Calculated properties

| Compound | Space group | Case | Theory | Remark | Result |
|---|---|---|---|---|---|
| tetragonal Ti2Ru3Al3 intermetallic | P-4m2, #115 | - | GGA-PBEsol | - | calculated band-gap energy 0.00 eV |
| vanadium diselenide (VSe2) | - | sheet, on the lattice of SnSe2 | GGA-PBEsol | - | net spin moment 0.34 μB/atom |
| rhombohedral MgZnSn2O6 (magnesium zinc tin oxide) | R3, #146 | - | MACE-MPA-0 (machine-learned potential) | without LO-TO splitting | maximum zone-center phonon frequency (no LO-TO splitting) 596 cm^-1 |
| AlCu | P4/mmm | +2% biaxial strain in the (110) plane | GGA-PBEsol | - | near-Fermi-level density of states (DOS, window half-width ≈ 0.2 eV) 0.324 states/eV per atom; average vF 9.637 10⁵ m/s; energy difference ΔE with respect to the unstrained lattice 8.147 meV/atom; average in-plane normal stress (+ tensile, − compressive) 4.731 GPa |
| tetragonal LiBiGe2O6 | P4/mmm, #123 | - | SevenNet-0 (machine-learned potential) | - | lowest optical-branch frequency at the BZ center (negative for an imaginary mode) -259.4 cm^-1 |
| BeZn3Te4 | Cm | +2% uniaxial strain along [001] | PBE0@PBE | - | calculated band-gap energy 3.04 eV |
| monoclinic FePd3B4 (iron palladium boride) | Cm, #8 | - | MACE-MPA-0 (machine-learned potential) | - | atomic volume 10.2 A^3/atom |
| rhombohedral Cd4ZnO5 (cadmium zinc oxide) | R-3m, #166 | +1.6% biaxial strain in the (0001) plane, other dimensions held | GGA-PBEsol | - | energy difference ΔE with respect to the unstrained lattice 5.935 meV/atom; average in-plane normal stress (+ tensile, − compressive) 4.947 GPa |
| ZrSnP2Cl2 | - | sheet, on the lattice of ZrTiP2Cl2 | LDA | doubtful | work function 4.86 eV |
| Nb2Ni3Ag | R-3m | - | PET-OMat-S (machine-learned potential) | - | lowest optical-branch frequency at the BZ center (negative for an imaginary mode) 30.55 cm^-1 |
| hexagonal In2SeS | P-6m2, #187 | +1.6% biaxial strain in the (0001) plane | PBE+D3 | - | energy difference ΔE with respect to the unstrained lattice 3.538 meV/atom; average in-plane normal stress (+ tensile, − compressive) 1.213 GPa |
| Si5C4Ge | Cm | - | GGA-PBE | - | ΔHf 0.06 eV atom⁻¹ |